Compound & Symmetry & System & Method & E$_{surf}$ [J/m2] \\
\hline
Cd$_4$TeSe$_3$ (103) surface & I$\bar{4}$2m & - & r2SCAN meta-GGA & 0.47 \\
Na$_7$Be$_8$MnSiO$_4$(AsO$_4$)$_7$ (010) surface & P1 & - & r2SCAN meta-GGA & 0.71 \\
LuAg$_4$Sc$_3$S$_8$ (lutetium silver scandium sulfide) & Pm & (010)-oriented surface & r2SCAN meta-GGA & 0.64 \\
intermetallic Fe$_2$Ir$_3$ (01$\bar{1}$5) surface & R$\bar{3}$m & - & r2SCAN meta-GGA & 2.26 \\
intermetallic Sr$_2$Pd$_2$Zn (011) surface & Immm & - & r2SCAN meta-GGA & 0.69 \\
intermetallic Ni$_2$Pd$_4$Cu$_3$In$_3$ (103) surface & P4/mmm & - & r2SCAN meta-GGA & 1.27 \\
Ba$_2$AuI$_3$ (barium gold iodide) & P2$_1$/m & (112)-oriented surface & r2SCAN meta-GGA & 0.25 \\
Ni8Cr2O11 & P-1 & (101) surface & r2SCAN+U & 1.78 \\
Ga$_2$TeSe (0001) surface & R3m & - & r2SCAN+rVV10 & 0.13 \\
PtSbAs (100) surface & P2$_1$3 & - & r2SCAN+rVV10 & 1.24 \\
Ca$_{15}$Ti$_{15}$Tc$_2$O$_{48}$ (calcium titanium technetium oxide) & P1 & (001)-oriented surface & r2SCAN meta-GGA & 1.25 \\
Cs6Pb5InBr18 & P-1 & (012) surface & r2SCAN+rVV10 & 0.23 \\